{"formula": "AlHf4S8", "sg": "F-43m", "xc": "r²SCAN", "density of states at the Fermi level with spin-orbit coupling [per eV per atom]": 0.32, "cohesive energy including spin-orbit coupling [eV per atom]": 5.57}
{"formula": "BaSrHfNbO6", "sg": "F-43m", "xc": "r²SCAN", "density of states at the Fermi level with spin-orbit coupling [per eV per atom]": 0.24}
{"formula": "delta-Ti3Hg", "sg": "Pm-3m", "xc": "r²SCAN", "density of states at the Fermi level with spin-orbit coupling [per eV per atom]": 0.60}
{"formula": "Co2Ta9Se6", "sg": "P-62m", "xc": "r²SCAN", "density of states at the Fermi level with spin-orbit coupling [per eV per atom]": 0.41}